Computed values

Task: estimate the r2SCAN+rVV10 with PBEsol's Born charges and ε∞ result for TiO₂ (rutile) ((111) film strained 50% of the way to the lattice of RuO2, space group C2/m, the ideal rutile cell's axes a ≤ b, single domain at 0 K and fixed strain) (remark: this method missed its lab check; its symmetry isn't settled; undoped rutile TiO2 comes out much too soft).
Answer: lowest principal static permittivity 122, middle principal static permittivity 249 and highest principal static permittivity 373

Q: What does PBEsol on r2SCAN+rVV10 geometries give for a short-circuited Mo(110)/Hf₀.₅Zr₀.₅O₂(001)/Mo(110) capacitor with a polar Pca2_1 film (8 cation planes thick, ordered alloy, bcc Mo strained to fit the film, abrupt single-domain model, polarization counted from cubic fluorite, polarized from bottom to top, with one O vacancy between cation planes 3 and 4 from the bottom, on a site that is fourfold in the bulk, one per 79 Å², neutral cell) (remark: not checked against measurements)?
A: The vacancy formation energy (relative to O2 at 0 K, uncorrected) is 6.07 eV.

Q: What does r2SCAN on HSE06 geometries give for an O vacancy in theta-Al₂O₃ (charge +1, spin 1/2, on the O site with 3 Al at a mean 1.83 Å, about Cs symmetry, nucleus: O with 3 Al at 1.76 to 1.89 Å, 3.45 Å from the atom with the most spin, mean of 2 alike) (remark: this charge is never the stable one)?
A: The quadrupole coupling eQVzz/h of ¹⁷O is 3.34 MHz and the net spin on the atom (in its Voronoi cell) is 0.018 electrons.

Q: What does rev-vdW-DF2 give for the reaction Al(C2H5)2(EtCp)* → Al(C2H5)(EtCp)* + C2H5* on Al/Co-terminated CoAl(110) (remark: this method missed its lab check)?
A: The activation barrier from the adsorbed reactant is 0.02 eV and the energy of the transition state relative to the gas-phase reactant is -3.05 eV.

Q: What does HSE06 (partly with r2SCAN force constants) + T-matrix and Boltzmann transport give for N substituting for O in cassiterite (SnO₂) (charge -1, no free-carrier scattering, 1e20 defects/cm³, averaged over directions) (remark: the same calculation in r2SCAN missed its lab check on dopants that give free carriers)?
A: The lattice thermal conductivity at 300 K (with only the defect's mass change) is 47.7 W/(m K).

Q: What does scalar-relativistic r2SCAN give for the F + Mg system (two neutral atoms in free space) (lowest electronic state found, spin-unrestricted)?
A: The expectation value of S² (0.9 Å apart) is 0.76, the expectation value of S² (1 Å apart) is 0.75, the expectation value of S² (1.1 Å apart) is 0.75, the expectation value of S² (1.2 Å apart) is 0.75, the expectation value of S² (1.3 Å apart) is 0.75 and the expectation value of S² (1.4 Å apart) is 0.75.

Task: estimate the RPBE-D3//r2SCAN+rVV10 result for the HCOOH/amorphous InGaZnO₄ adsorption system with a bare substrate (coverage 0.86 per nm², intact) (remark: not checked against measurements; one small patch, and a learned potential made the glass; at best metastable, as a reacted form is lower in r2SCAN+rVV10).
Answer: adsorption energy (negative if bound) -1.19 eV

Task: estimate the HSE06//r2SCAN+rVV10 result for the removal of one surface atom as H2O(g) on originally pristine wurtzite-type ZnO(101̄0) surface carrying 6.0 H adatoms per nm² (1.34 nm² cell) (remark: not checked against measurements; an upper bound).
Answer: removal energy (at the easiest site found, with any ligands taken from the surface) 1.22 eV

Task: estimate the RPBE on rescaled rev-vdW-DF2 geometries result for interstitial B in the subsurface of Si-terminated tetragonal MoSi₂(112) (1.2 B atoms/nm², most stable site up to 2.15 Å deep) (remark: the same calculation in rev-vdW-DF2 missed its lab check on pure metals).
Answer: absorption energy (B taken from gaseous BH3 minus 3/2 H2, negative if exothermic) -0.28 eV and energy relative to B on the surface -0.63 eV

Q: What does transition-state theory on RPBE//r2SCAN+rVV10 give for the reaction Si2H6(g) → Si2H5* + H* (dissociative adsorption) at the two atoms of one dimer (bare Si and bare Si) on clean Si(001)-2×1 with one Sb atom at the nearest top-layer site of the same type, not bonded to the site (2.36 nm² cell) (remark: r2SCAN+rVV10 missed its lab check on barriers)?
A: The log10 of the rate of crossing the barrier in s⁻¹ (from the gas at 1 Torr, per free site, 400 °C) is -1.8, the log10 of the rate of crossing the barrier in s⁻¹ (from the gas at 1 Torr, per free site, 600 °C) is -1.1, the log10 of the rate of crossing the barrier in s⁻¹ (from the gas at 1 Torr, per free site, 800 °C) is -0.6 and the log10 of the rate of crossing the barrier in s⁻¹ (from the gas at 1 Torr, per free site, 1000 °C) is -0.2.

Q: What does PBE0-D3(BJ)//ωB97X-D3(BJ) give for the gas-phase dissociation SbH2(SMe) → SbH(SMe) + H (remark: not checked against measurements)?
A: The bond dissociation energy at 0 K is 2.56 eV.

Task: estimate the transition-state theory on r2SCAN+rVV10 result for the reaction [C2H2N3]* + Ru(EtCp)2 → EtCp* + [C2H2N3]Ru(EtCp) (Ru(EtCp)2 = bis(ethylcyclopentadienyl)ruthenium) at a full inhibitor layer of 1,2,4-triazole (bound by triazole + NH2* → C2H2N3* + NH3; 3.4 per nm²) on amorphous Si3N4 with 4.3 NH2 and 4.3 NH per nm² (1.16 nm² cell, gas at 10 Pa) (remark: not checked against measurements; from a constrained structure, not a true saddle; its edge-sharing tetrahedra may be unusually reactive; one patch of a glass that a learned potential made; the final products' energy is unknown; the slab has a lower form; with estimated vibrations).
Answer: log10 of the net rate per site in s⁻¹, ignoring competing reactions (150 °C) -50.8, log10 of the net rate per site in s⁻¹, ignoring competing reactions (250 °C) -41.4 and log10 of the net rate per site in s⁻¹, ignoring competing reactions (350 °C) -34.9

Task: estimate the r2SCAN+rVV10 result for (ethylcyclopentadienyl)(pyrrolyl)ruthenium adsorbed on methyl-terminated amorphous SiO₂ with residual OH (2.8 Si-CH₃ and 1.4 OH per nm²), a model of SiOCH (1.45 nm² cell) (remark: one patch of a glass that a learned potential made; the slab may have a lower form).
Answer: change in the cell's dipole moment on adsorption (positive if its positive end points outward) 0.27 e Å, zero-point correction to the adsorption energy 0.04 eV and harmonic entropy of adsorption (250 °C, 1 bar) -200 J/(mol K)

Q: What does HSE06 on r2SCAN geometries give for an In atom (bonded to 6 O; 3.75 Å from the defect) at an O vacancy (charge 0; the missing O was bonded to 2 In and 2 Zn; nearest metals In at 1.3 Å, In at 1.8 Å, Zn at 2.3 Å, Zn at 2.7 Å and Ga at 3.5 Å) in amorphous In-Ga-Zn-O (In:Ga:Zn = 2:1:1) (remark: such values missed their lab check, which had only other elements; a learned potential made the glass; includes a lasting rearrangement of the glass)?
A: The quadrupole coupling C_Q of ¹¹⁵In is -323 MHz.

Task: estimate the ωB97M-V//r2SCAN+rVV10 result for the reaction InCl3(py)2* + 3 H* (on O) → In vacancy holding 3 H + InCl3(py)2(g) (py = pyridine) at a top In atom (originally bonded to 5 O) on (111)-oriented bixbyite In₂O₃ with a clean surface (1.78 nm² cell) (remark: not checked against measurements; a state may be metastable).
Answer: desorption energy of the etch product 3.09 eV

Q: What does r2SCAN meta-GGA give for B substituting for Si in hafnon (HfSiO₄) (charge -1, D2d symmetry, local vibrational mode: the 2nd highest of 3, 2-fold degenerate, in a phonon gap) (remark: its lab check passed, but had no case like this)?
A: The isotope shift of the harmonic wavenumber (¹⁰B in place of ¹¹B at the defect's B) is 26.4 cm-1.